Simulation summary

| compound | space group | case | theory | ionization energy [eV] |
|---|---|---|---|---|
| Ca$_{2}$CuO$_{3}$ | Immm | (010)-oriented surface, 7.6 Å thick layer | revPBE | 3.57 |
| GaB$_{2}$N$_{3}$ | Imm2 | (100)-oriented surface, 8.2 Å thick layer | DFT (LDA) | 6.10 |
| CdZn$_{2}$S$_{2}$Se | P3m1 | (11-20)-oriented surface, 5.9 Å thick layer | PBE+D3(BJ) | 5.86 |
| AlBN$_{2}$ | Pmc2$_{1}$ | (010)-oriented surface, 15.1 Å thick layer | hybrid DFT (HSE06) | 6.03 |
| GaAlO$_{3}$ | R3c | (11-20)-oriented surface, 7.3 Å thick layer | DFT (PBEsol) | 7.08 |
| Cs$_{3}$BrI$_{2}$ | Cmmm | (100)-oriented surface, 12.6 Å thick layer | DFT (PBEsol) | 4.83 |
| InAlAsSb | R3m | (11-20)-oriented surface, 8.7 Å thick layer | DFT (PBE) | 4.89 |
| InAlO$_{3}$ | Cc | (010)-oriented surface, 12.3 Å thick layer | PBE+D3 | 6.45 |